First-principles data

compound & case & method & remark & out-of-plane IR intensity per cell [km/mol] \\
\hline
α-cristobalite SiO$_2$(101) with a single-silanol density of 4.9 nm⁻² & band of the bend of OH bonded to Hf and Si (mixed with the Si-O stretch of OH bonded to Si; bend of OH bonded to Si; 2 modes per cell) at the reacting site before the step Hf-O-H* + SiH3(NiPr2) → Hf-O-SiH3* + HNiPr2 (earlier: HfCl4 binds at O-H and loses Cl as HCl, then H2O replaces the grafted group's Cl with OH, releasing HCl (three times)), simulation cell of 1.6 nm² & r2SCAN+rVV10 & not checked against measurements & 16 \\
β-Si3N4(0001) with 6.0 NH2 and 6.0 NH per nm² & band of the scissor of NH2 bonded to Si (one mode per cell) at the reacting site before the step N-HfCl3* + N2H4 → N-HfCl2(NHNH2)* + HCl (earlier: HfCl4 binds at N-H and loses Cl as HCl), 1.5 nm² cell & DFT-PBEsol & not checked against measurements & 25 \\